Simulation summary

## a free-standing (011) film of 8 cation layers cut from polar orthorhombic (Pca21) HfO2, polar axis c, with 5 H2O taken up on each face per 37 Å² cell
r2SCAN+rVV10 results
remark: not checked against measurements
⟨d(M–OH)⟩ for μ_3-OH on the P+ face: 2.23 Å
mean Bader charge on OH bonded to 3 cations at the positive polar face: -0.68 e
mean Bader charge of H2O bound to no cations (at the polarization's positive face): -0.01 e
mean bond length ⟨d⟩ between H₂O and its 1 cation neighbour on the face with positive bound charge: 2.27 Å
mean q_Bader of H₂O bound to 1 cation (P+ surface): -0.01 e

## m-ZrO₂ (011) slab in vacuum (P21/c, 8 cation layers), surface loading of 3 H₂O for every 38 Å² of each face
r2SCAN+rVV10 results
remark: not checked against measurements
mean surface M–(μ_3-OH) distance: 2.31 Å
average Bader charge per surface OH group with 3 cation neighbors: -0.71 e
average M–H₂O bond length for surface H₂O coordinated to 1 cation: 2.33 Å
average q_Bader of surface H₂O bound to 1 cation: 0.00 e